Formula; System; Method; Result
second transition state in the aqueous cleavage of the Si-Si bond of Si(AsH2)(SiH3)(OH)-SiH3 (a cluster model of silicon with arsenic) by water; "3 further explicit waters, in pure water, direct path with no adduct; at this point: 3 H transfers"; ωB97M-V/SMD//B3LYP-D4; "intrinsic atomic orbital partial charge on the central silicon atom 1.13 e; leaving-silicon IAO charge -0.20 e"
the intermediate in the aqueous cleavage of the Si-Ge bond of Si(GeH3)3-GeH3 (a cluster model of SiGe) by water; "3 further explicit waters, in pure water, direct path with no adduct; at this point: with the bond broken and a new group on the center"; ωB97M-V/SMD//B3LYP-D4; "intrinsic atomic orbital partial charge on the central silicon atom 0.58 e; leaving-germanium IAO charge -0.34 e; Si-O Wiberg bond order (new bond) 0.72"